Simulation summary

compound; space group; system; method; remark; result
MoTbSi; #59; -; DFT-r2SCAN; -; energy of formation -0.58 eV/atom
ZrSr6O8; #225; (111) surface plane; DFT-r2SCAN; -; surface energy 1.23 J/m2
BiY3O6; #148; -; a fit to the RPA's screening (on r2SCAN's bands); -; inverse range of the screening 1.37 Å⁻¹
VTa3C4; #221; (100) surface plane; DFT-r2SCAN; -; surface energy 1.68 J/m2
AlMgYGeO6; #15; -; DFT-HSE06; -; calculated band gap 5.48 eV
HgCa3Te3Se; #221; -; r2SCAN+rVV10; -; volume 29.8 Å³/atom
Li2SiN2; #122; -; DFT-HSE06; -; calculated least direct gap 5.32 eV
anti-Th3P4-type Gd4Sb3; -; -; r2SCAN+rVV10; -; bulk modulus 69 GPa
ZnSr2Si; #11; -; DFT-r2SCAN; -; "surface energy of the lowest termination of the easiest face 0.38 J/m²; share of Si in the easiest face as seen from above 25 %"
Ni5Cu10BN; P3m1; -; DFT-r2SCAN; -; "density 8.75 g/cm³; energy above competing phases 80 meV/atom; cohesive energy 4.39 eV/atom; states at Fermi level 0.47 per eV per atom"
VKTeO5; #14; -; r2SCAN+rVV10, with faces that a learned potential relaxed and DFT didn't; -; formation energy of a 5 nm particle, from slabs that a learned potential relaxed and DFT didn't -1.993 eV per atom
AgKSe; #194; -; DFT-HSE06; -; "calculated least direct gap 1.13 eV; calculated band gap with spin-orbit coupling 1.07 eV"
ThSc8Si2S9; #12; -; DFT-r2SCAN; -; "shear modulus 47 GPa; Young's modulus 117 GPa"
pyrochlore yttrium digermanate; #227; (331) surface plane; DFT-PBEsol; may be polar; surface energy 1.49 J/m2
LiGe10MoTe8Se4; #8; -; r2SCAN+rVV10; -; net moment 0.00 μB/atom
Ga3Ag5Te8; #81; -; DFT-r2SCAN; -; volume 30.8 Å³/atom
Zn3CdSeS3; #160; -; HSEsol; -; volume 21.3 Å³/atom
BaAl2As2; P21/c; -; DFT-r2SCAN; -; calculated least direct gap 1.40 eV
Ca3Sr2As3; #193; (0001) surface plane; r2SCAN+rVV10; -; work function 1.61 eV
BeSiAs2; #115; -; DFT-r2SCAN; -; energy of formation -0.29 eV/atom
Al3CuPN5; #113; -; r2SCAN+rVV10; -; "density 4.08 g/cm³; energy above competing phases 14 meV/atom; cohesive energy 5.46 eV/atom"
Ba5La3Sb6; P21; -; r2SCAN+rVV10; the magnetic order is undecided; "largest atomic moment 0.15 μB; magnetisation 0.02 T; size of the spin polarisation at Fermi level 59 %"
GaBe2CuSe4; #121; -; DFT-r2SCAN; -; energy of formation -0.73 eV/atom
lithium dimolybdate; #2; (001) surface plane; r2SCAN+U+rVV10; -; ionization energy 8.33 eV
RhPt2PdSe4I2F2; #6; -; rev-vdW-DF2; -; net moment 0.00 μB/atom
Ga2BeSiN4; #82; -; DFT-r2SCAN; -; "shear modulus 145 GPa; Young's modulus 355 GPa"
Mn5Ag6PoF36; #1; -; r2SCAN+U; -; "density 4.77 g/cm³; energy above competing phases 18 meV/atom"
Ba3ZnTa2O9; P-3m1; -; DFT-r2SCAN; -; net moment 0.00 μB/atom
orthorhombic zinc germanium dinitride; #33; -; DFT-r2SCAN; -; "density 6.07 g/cm³; energy above competing phases -229 meV/atom; cohesive energy 4.07 eV/atom"
double perovskite TaAlCa2O6; -; -; DFT-r2SCAN; -; volume 11.1 Å³/atom
HfY5N6; #12; -; DFT-r2SCAN; -; volume 14.0 Å³/atom
K29Li3Si32; R-3; -; r2SCAN+rVV10; -; volume 30.5 Å³/atom